Within PBEsol0, CaSc2Si2O8 [P-3c1, #165] is found to have a computed band gap of 6.98 eV.